Calculated properties

- amorphous InGaZnO_x (In/Ga/Zn molar ratio 1/1/4), H on metal at an O vacancy holding two H (charge +2): LAK on r2SCAN geometries (remark: such values missed their lab check, which had only other elements; a learned potential made the glass) absolute ²H quadrupole coupling constant C_Q, averaged over 4 sites 0.050 MHz, ²H C_Q magnitude (min. of 4 sites) 0.041 MHz, largest ²H NMR quadrupolar coupling magnitude C_Q in a set of 4 sites 0.062 MHz, ²H NQCC (C_Q) magnitude scatter (1σ, N = 4 sites) 0.009 MHz
- amorphous InGaZnO4 with a low mass density of 5.53 g cm⁻³, In atom (with a share of the trapped electrons; neighbours O at 2.18, 2.18, 2.22, 2.28 and 2.46 Å; nearest metal Zn at 2.89 Å; 3.85 Å from the defect) at interstitial H (charge -1; as a hydroxyl; nearest metals Ga at 2.3 Å, Zn at 2.4 Å, Zn at 2.7 Å, Ga at 2.8 Å and In at 2.9 Å): LAK ΔSCF on r2SCAN geometries (remark: not checked against measurements; a learned potential made the glass; metals trap two of the electrons, and in HSE06 such forms are almost never as stable as charge +1; without the cell's charged background, about 0.2 eV higher per unit of positive charge) ΔEB(In 3d) with respect to the pristine-film In average -0.18 eV